DFT results

* AsGa4NP2 (Cm, No. 8), (010) surface, t_film = 3.7 Å: r2SCAN meta-GGA ionization energy 5.9 eV